First-principles data

r2SCAN+SOC predicts that Zr on the Ti site (ZrTi) in Al5RuTi (space group P4/mmm) (1 of 4 replaced) has a density of states within about 0.4 eV of the Fermi level of 0.380 states/eV per atom.
r2SCAN+SOC gives Al2Cu3CoHf2 (space group P3m1) a density of states within about 0.4 eV of the Fermi level of 0.468 states/eV per atom.
PBEsol gives Li on the Mg site (LiMg) in In9Mg2Sr (space group P4/mmm) (1 of 8 replaced) a density of states within about 0.4 eV of the Fermi level of 0.419 states/eV per atom.
r2SCAN gives a neutral vacant N site (VN) (next to 4 Mo and 2 Ti) in Mo2Ti2N3 (space group I4/mmm) (calculated in a cell of 35 atoms) a density of states within about 0.4 eV of the Fermi level of 0.461 states/eV per atom.
r2SCAN gives a neutral vacant Rh site (VRh) in Al3RhIr2 (space group P4/mmm) (calculated in a cell of 24 atoms) a density of states within about 0.4 eV of the Fermi level of 0.226 states/eV per atom.
r2SCAN predicts that Zn substituting for Pt (next to 8 Pt and 4 Rh) in Rh3Pt5 (space group I4/mmm) (5% Zn) has a density of states within about 0.4 eV of the Fermi level of 1.434 states/eV per atom.
HSE06 predicts that Tl on the Ga site (TlGa) in ordered Ba0.5Ca0.5ZnGa (space group P-3m1) (1 of 8 replaced) has a density of states within about 0.4 eV of the Fermi level of 0.396 states/eV per atom.
r2SCAN predicts that Cu6AgAlCo6 (space group Pm) has a density of states within about 0.4 eV of the Fermi level of 0.537 states/eV per atom, a spin polarisation near the Fermi level of -53.09 % and a largest spin moment on one atom of 1.993 μB.
HISS predicts that Au substituting for Ag in LaYAgZn (space group F-43m) (1 in 8) has a density of states within about 0.4 eV of the Fermi level of 0.661 states/eV per atom.
PBEsol gives Ge on the In site (GeIn) in InMg3 (space group P63/mmc) (1 of 12 replaced) a density of states within about 0.4 eV of the Fermi level of 0.431 states/eV per atom.
HSE06 predicts that a neutral vacant Zr site (VZr) in Nb2ZrC3 (space group Immm) (calculated in a cell of 30 atoms) has a density of states within about 0.4 eV of the Fermi level of 0.221 states/eV per atom.
r2SCAN gives a neutral Ni vacancy in Rh7Ni (space group Fm-3m) (32-atom cell) a density of states within about 0.4 eV of the Fermi level of 1.205 states/eV per atom, a spin polarisation near the Fermi level of -10.64 %, a net spin moment of the cell of 11.51 μB and a largest spin moment on one atom of 1.191 μB.